{"compound": "MoO2I2* → MoOI2* + O* on Mo(321) already carrying 5.4 × 10¹⁴ Al adatoms/cm²", "system": "cell cross-section 1.11 nm^2", "method": "harmonic transition-state theory on RPBE//rev-vdW-DF2", "remark": "it may split as it lands; may be too fast, as any rise to the separated fragments isn't counted", "log₁₀ of the forward rate constant kf (s⁻¹) at 200 °C": 9.8, "log₁₀ of the forward rate constant kf (s⁻¹) at 300 °C": 10.4, "log₁₀ of the forward rate constant kf (s⁻¹) at 400 °C": 10.8}